## a-InGaZnO₄ obtained at a quenching rate of 270 K ps⁻¹, H atom (of a hydroxyl; nearest O at 0.976 and 2.23 Å; its O has Zn at 2.05 Å (which has 4 O), Ga at 2.06 Å (5 O), In at 2.59 Å (6 O)) at interstitial H (charge +1; as a hydroxyl; nearest metals Ga at 2.4 Å, Zn at 2.5 Å, Zn at 2.6 Å, In at 2.9 Å and Zn at 2.9 Å)
LAK on r²SCAN geometries results
remark: such values missed their lab check, which had only other elements; a learned potential made the glass; includes a lasting rearrangement of the glass
electric quadrupole coupling constant C_Q of the ²H nucleus: 0.265 MHz
EFG asymmetry parameter η: 0.02